a-HfO2 with an OH site density of 6.7 sites/nm², inhibitor layer of pentanenitrile (bound by BuCN + H* → C5H10N*), cell footprint 1.19 nm²; optB88-vdW//r2SCAN+rVV10 (remark: r2SCAN+rVV10 missed its lab check on layers' densities and losses; one patch of a glass that a learned potential made; this layer may not form); θ_sat, until sites run out or further molecules gain over 0.5 eV less than the first 4.2 molecules per nm²
polar o-phase (Pca21) Hf0.5Zr0.5O2 (111) film with 3 layers of metal ions and vacuum on both sides, polarization along c, alternating Hf and Zr planes, 1×2 supercell, 1 O²⁻ moved from the negative to the positive surface per 91 Å² cell; r2SCAN+rVV10 (remark: not checked against measurements); surface energy (mean of both faces) 1.6 J m-2; total energy relative to the bulk m-phase (P21/c) 779.5 meV per cation; parent-crystal ΔE vs. bulk monoclinic (P21/c) 38.7 meV per cation; energy change ΔE on adding charges to the faces of the bare film, per pair (negative if exothermic) -0.272 eV; difference in vacuum energy level, positively poled face minus negatively poled face 0.16 eV; IP − IP_bare (each from the bulk valence band edge and averaged over both faces) -0.13 eV
amorphous SiO2 with 1.4 free OH per nm², etch step (*O)SiF3 + HF(g) → *OH + SiF4(g) (HF breaking the last Si-O back bond, with a neighbouring group of the surface as the proton's relay; once the site has reacted with 2 HF), at the Si that starts bonded to F at 1.56, F at 1.57, F at 1.58 and O at 1.59 Å, whose 1.59 Å bond breaks, 1.45 nm² cell; r2SCAN+rVV10 (remark: one patch of a glass that a learned potential made; one site of one small amorphous model; the surface is metastable, as it has a lower form); ZPE correction to Ea (adsorbed state → TS) -0.07 eV; ΔZPE (separated reactants → TS) 0.02 eV; ZPE(adsorbed reactant state) − ZPE(separated reactants) 0.09 eV; change in zero-point energy from isolated reactants to isolated products 0.06 eV
underdense amorphous InGaZnO4 of density 4.75 g/cm³, In atom (bonded to 4 O; 2.50 Å from the defect) at interstitial H (charge -1; as H on metal; nearest metals Zn at 1.6 Å, In at 2.5 Å, Zn at 2.7 Å, Zn at 3.0 Å and In at 3.1 Å); DFT (r2SCAN) (remark: not checked against measurements; a learned potential made the glass; usually not the lowest form at this charge; includes a lasting rearrangement of the glass; without the cell's charged background, about 0.2 eV higher per unit of positive charge; with the core hole its sign may differ); In 1s BE shift (initial state only) vs. mean In BE of the defect-free film 0.10 eV; ΔEB(In 1s, initial state) with respect to the same site in the defect-free cell -0.12 eV
aqueous conversion of [Zn(C2H4NO2)(H2O)4]⁺ (octahedral, singlet, ligand bound by 1 O on N and 1 carbonyl O, protonated at amide N) to [Zn(C2H4NO2)(H2O)3]⁺ (trigonal bipyramidal, singlet, ligand bound by 1 O on N and 1 carbonyl O, protonated at amide N), balanced by liquid water; ligand, in any protonation state: acetohydroxamate; PBE0-D3(BJ)/SMD//B3LYP-D4 with no outer waters (remark: not checked against measurements); standard free energy change ΔG° at 25 °C 1.3 kJ mol⁻¹
O(2×1)/Mo(110) with threefold-hollow adsorption at θ_O = 0.5, surface Mo atom (bonded to H, O and 10 Mo, and to C of the adsorbate; 1.0 Å below the adsorbate-free surface's top heavy atom) beside intact adsorbed GaMe3, adsorbed at a surface density of 0.89 × 10¹⁴ per cm²; r2SCAN+rVV10 (remark: at best metastable, as a reacted form is lower); bond distance R(Mo–H) 2.07 Å; bond distance R(Mo–O) 2.12 Å; minimum bond distance r_min(Mo–Mo) 2.62 Å; upper end of the Mo–Mo bond-length range 3.28 Å; molybdenum–carbon bond distance to the adsorbate 2.43 Å
Si(100)-(2×1) with the dangling bond of every dimer atom saturated by one F, B atom (in BCl2; bonded to 2 Cl, and to F of the surface) of reacted BCl3 (split into BCl2F (with F from the slab, with no bond to the surface) and Cl (on Si)), adsorbed at a surface density of 0.85 × 10¹⁴ per cm²; r2SCAN on r2SCAN+rVV10 geometries (remark: other products may be lower); Bader charge on B in the ground state 2.21 e
HfO2/SiO2/Si(110), mean line of the regular Si atoms inside the amorphous SiO2 on the channel's upper face in a stack; HSE06 ΔSCF (remark: one small model of the interface; includes this model's interface dipole); Si 2p XPS peak position in binding energy (Si VBM at zero, calibrated to one measured peak) 102.49 eV
pristine Ru(0001), C atom (in C2H5Zn; bonded to 3 H and C) of the adsorbed product of the step ZnEt2 → ZnEt* + Et*, adsorbed at a surface density of 0.99 × 10¹⁴ per cm²; r2SCAN on r2SCAN+rVV10 geometries (remark: the product may have lower forms; a charge-transfer final state, so the main line may lie higher); net Bader charge of the core-ionized carbon atom, core-hole charge included -1.09 e; Bader electron gain ΔN of the adsorbate in response to core ionization (overestimates the transferred charge) 0.53
amorphous Si3N4, one He atom, at one cell's bottleneck, in a ring of 4 Si and 4 N atoms, centred 1.85 Å from the nearest atom of the undisturbed glass, closest contact He to N 2.02 Å; PBE0-D3(BJ) on r2SCAN+rVV10 geometries (remark: not checked against measurements; a learned potential made the glass); overall permeation barrier along the optimal minimum-energy path (MEP) through the glass, referenced to the isolated gas species 2.41 eV; diffusion barrier (highest point on the lowest-barrier path through the glass, relative to the lowest-energy site) 2.25 eV
[Bi(NH3)5(H2O)2]³⁺(aq), distorted pentagonal bipyramidal, singlet; B3LYP-D4/C-PCM with no outer waters; O-H bond distance (most positive H) 0.970 Å; ZPE 621.3 kJ mol⁻¹; CN(Bi) 7
V_N near the SiO2/GaN(1-100) interface, in GaN, 3.4 Å from interface 2, bonded to 4 Ga atoms; TASK (remark: one site in one model; the same calculation in HSE06 missed its lab check); thermodynamic charge transition level ε(+3/+1) referenced to the GaN valence band maximum 0.09 eV; thermodynamic charge transition level ε(+1/0) referenced to the GaN valence band maximum 2.51 eV; thermodynamic charge transition level ε(0/-1) referenced to the GaN valence band maximum 2.63 eV
amorphous WO3 slab with a surface OH density of 4.1 per nm², modeling the native oxide on tungsten, tetrakis(dimethylamido)hafnium adsorbed on a full inhibitor layer of bis(dimethylamino)dimethylsilane (bound by SiMe2(NMe2)2 + 2 H* → SiC4H13N* + C2H7N; 2.0 per nm²), less one molecule per cell,, cell footprint 1.46 nm²; transition-state theory on HSE06-D3(BJ)//r2SCAN+rVV10 (remark: not checked against measurements; one patch of a glass that a learned potential made; with estimated vibrations); kB T² d ln k_des/dT for molecular desorption at 250 °C 0.85 eV; 150 °C rate constant for desorption as the intact molecule, as log10(k/s⁻¹) 8.9; 250 °C rate constant for desorption as the intact molecule, as log10(k/s⁻¹) 10.9; 350 °C rate constant for desorption as the intact molecule, as log10(k/s⁻¹) 12.2
iridium interstitial in amorphous HfO2, charge state +1, averaged over the lowest-energy site in each cell; DFT (r2SCAN) (remark: a learned potential made the glass); Bader charge on the Ir atom 0.49 e; net spin moment 0 μB
Ru monomer on Cu(111) with a quarter of the first-layer atoms replaced by Si; transition-state theory on RPBE with r2SCAN+rVV10's prefactor (remark: not checked against measurements; a lower site may have been missed; functionals disagree on its spin; the added element's arrangement is assumed; the prefactor is assumed, and may be tenfold off); surface exchange rate per path for the adatom at 25 °C 0.086 s⁻¹; surface exchange rate per path for the adatom at 100 °C 49 s⁻¹; surface exchange rate per path for the adatom at 250 °C 67000 s⁻¹; surface exchange rate per path for the adatom at 400 °C 3.7e+06 s⁻¹
amorphous In-Ga oxide (In:Ga = 1:1), O atom (bonded to 1 In and 2 Ga; 3.32 Å from the defect) (the lower in coupling of 2 such) at an O vacancy (charge +2; the missing O was bonded to 2 In and 1 Ga; nearest metals In at 2.1 Å, In at 2.7 Å, Ga at 3.0 Å, Ga at 3.1 Å and Ga at 3.2 Å); LAK on r2SCAN geometries (remark: such values missed their lab check; a learned potential made the glass; includes a lasting rearrangement of the glass); C_Q(¹⁷O) 2.83 MHz
SiHCl3 adsorbed on fluorinated wurtzite ZnO(10-10), with 11.9 F per nm², coverage 0.75 per nm², intact; r2SCAN+rVV10 (remark: the surface is metastable, as it has a lower form; at best metastable, as a reacted form is lower in r2SCAN+rVV10); adsorbate net charge from Bader analysis 0.05 e; vacuum level shift ΔE_vac due to adsorption -0.32 eV
Co substituting for Si at the coincidence interface of B20 CoSi(001) with N-terminated TiN(111), substituting on the most open Si site, one antisite atom per 1.15 nm², matched at 6:15 surface cells, rotated by 0°, TiN strained by 1.5% and -2.4%; DFT (r2SCAN) (remark: not checked against measurements; an idealized interface, with no sites tried inside the TiN; the host has moments that may be an artifact; the interface was relaxed in a higher electronic state); ΔE_seg from a substitutional site in bulk CoSi (negative = attractive) -0.63 eV
lanthanum-doped Hf0.5Zr0.5O2 in the polar Pca2_1 phase, La on 6.25% of cation sites with compensating V_O on 1.56% of O sites, Hf15Zr15La2O63 SQS supercell, one configuration, matched to the polar phase's (111) plane at +3% biaxial strain, own lowest-energy orientation; r2SCAN+rVV10 (remark: not checked against measurements); min(apc, bpc, cpc) 5.134 Å; second-longest pseudocubic lattice parameter 5.153 Å; longest cell edge in the pseudocubic setting 5.345 Å
bimolecular oxidative-addition reaction between Pt(CH2CHCH2)2(g) and NH3(g) producing PtH(CH2CHCH2)2(NH2)(g); ωB97X-D3(BJ); q_Hirshfeld(Pt) in the product 0.47 e
gas-phase dissociative electron attachment e⁻ + Ti(NEtMe) → Ti⁻ + NEtMe; ωB97M-V//ωB97X-D3(BJ) (remark: not checked against measurements; a ground state's spin is unsure); thermodynamic energy threshold E_thr at 0 K 2.60 eV
monoclinic (P21/c) Hf0.5Zr0.5O2 with Ga on 6.25% of the cation sites, Sc on 6.25% of the cation sites and compensating vacancies on 3.12% of the O sites, stress-free, one quasi-random Hf14Zr14Ga2Sc2O62 cell; r2SCAN+rVV10; average transverse effective charge Z*T of Ga 3.53 e; average transverse effective charge Z*T of Hf 5.13 e; average transverse effective charge Z*T of Zr 5.19 e; average transverse effective charge Z*T of Sc 3.96 e; average transverse effective charge Z*T of O -2.57 e
F-terminated bixbyite In2O3(111) (3.4 F nm⁻²), reaction In* + 3 F* + 3 Zn(C2H5)2(g) → In vacancy + In(C2H5)3(g) + 3 ZnF(C2H5)(g) at a top In atom (originally bonded to 3 O and 3 F), simulation cell with a 1.78 nm² cross-section parallel to the surface; ωB97M-V//r2SCAN+rVV10 (remark: r2SCAN+rVV10 missed its lab check on which materials etch); overall reaction energy, normalized per atom removed 5.59 eV
gas-phase abstraction Ir(EtCp)(chd) + OH → Ir(cyclo[CH2CHCHCHCHCH])(EtCp) + H2O, chd: 1,3-cyclohexadiene; ωB97X-D3(BJ); entropy of reaction at 298 K and 1 bar 22.7 J/(mol K); ZPE contribution to the enthalpy of reaction -4.8 kJ mol⁻¹
the 180° domain wall on (100) in polar orthorhombic (Pca21) ZrO2, with the tetragonal pattern kept and the polar layers in register, at -3% biaxial strain across the polar axis; r2SCAN+rVV10 (remark: not checked against measurements); domain-wall energy 269.7 mJ/m²; coherent domain-wall motion barrier per step, with O kept in its cation tetrahedron 41.8 mJ/m²; lattice depinning field of a rigid domain wall at 0 K for the path keeping oxygen in its cation tetrahedron 3.2 MV/cm; change of P across the DW, with O remaining inside its cation tetrahedron 128.5 μC/cm2; wall-normal expansion -2 pm
the gas-phase reaction WO(OMe)4 → WO(OMe)3 + OMe; a collision-limit estimate on ωB97M-V//PBE0-D3(BJ) (remark: not checked against measurements); log10 of the upper limit to the high-pressure-limit rate constant (s⁻¹) at 200 °C -19.3; log10 of the upper limit to the high-pressure-limit rate constant (s⁻¹) at 300 °C -12.5; log10 of the upper limit to the high-pressure-limit rate constant (s⁻¹) at 400 °C -7.8